DFT results

Ni₂TiMgSb₂ (P4̄m2) by PBE → crystallographic density D$_x$ 6.63 g/cc, formation energy ΔE$_{cp}$ relative to the most competing phases -101 meV per atom, energy of cohesion 4.16 eV atom⁻¹